Computed values

A 2D form of IrSF (space group P3m1) (4 layers) was studied in HISS (remark: doubtful), where its electron affinity equals 3.61 eV. A Rh_In center in CsCl-type PdIn (6.25% Rh) was studied in DFT (PBEsol), where its density of states within about 0.4 eV of the Fermi level equals 0.362 states/eV per atom. A neutral V_Sb center in ordered GaAs0.75Sb0.25 (space group I-42m) (40-atom cell) was studied in r2SCAN meta-GGA, where its net spin moment of the cell equals 1 μB and its largest spin moment on one atom equals 0.069 μB. Within DFT (PBEsol), a Hg_Zn center in ScAuZnIn (space group F-43m) (1 in 8) is found to have a density of states within about 0.4 eV of the Fermi level of 0.351 states/eV per atom. An Ag_Fe center in FeSi (space group Pm-3m) (12.5% Ag) was studied in r2SCAN meta-GGA (remark: doubtful), where its density of states within about 0.4 eV of the Fermi level equals 0.480 states/eV per atom. A neutral H_i center in Sc4Ga2CN (space group P-3m1) (32-atom cell, from the pure elements) was studied in DFT (PBEsol), where its formation energy equals -0.59 eV. Au8CdCu5Zn2 (space group Cm) (far pair) was studied in r2SCAN meta-GGA, where its density of states within about 0.4 eV of the Fermi level equals 0.271 states/eV per atom. Within HSE12s, a (110)-oriented RhAuCuZn surface (space group F-43m) (4.3 Å film) is found to have a calculated band gap of 0.00 eV. A Pb_Ag center (next to 6 Al and 3 Y) in YAgAl (space group P31m) (1 in 9) was studied in DFT-LDA (remark: doubtful: it includes the strain energy of another functional's geometry), where its substitution energy equals 0.72 eV. a (010)-oriented HgZn3SSe3 surface (space group Cm) (6.0 Å film) was studied in HSE06 hybrid DFT, where its mean distance to the nearest neighbour equals 2.388 Å, its distance between the film's outermost nuclei equals 4.606 Å and its shortest distance between two atoms equals 2.275 Å. Within PBEsol+DMFT, NbAlCo2 (space group I-4m2) is found to have a largest lasting moment of a d shell in the paramagnet of 0.153 μB, a largest instantaneous moment of a d shell of 1.747 μB and a mass enhancement of the quasiparticles of 1.264. Au substituting for Ta in B-Ta2O5 (space group C2/c) (1 in 12) was studied in HSE06 hybrid DFT, where its calculated widest gap near the Fermi level equals 2.646 eV and its calculated gap between filled and empty levels equals 2.646 eV. In experiments on undoped Ta2O5 (phase not stated), the band gap is 4.2 eV (300 K). Within r2SCAN meta-GGA, a neutral Co_Ni center in Fe4Co3Ni (space group Pmmm) (32-atom cell, from the pure elements) is found to have a formation energy of -0.55 eV. Hf2Zr2Ti3N7 (space group R3m) was studied in r2SCAN meta-GGA, where its formation energy equals -1.89 eV/atom. Within r²SCAN+SOC, a (100)-oriented CaAu2Si2 surface (space group I4/mmm) (8.6 Å film) is found to have a calculated band gap of 0.00 eV. Within HSE06 hybrid DFT, a (100) slab of PdAg3 (about 12 Å thick ({0001} on the underlying hexagonal axes), with Li for the outermost Ag) is found to have a work function of 3.63 eV.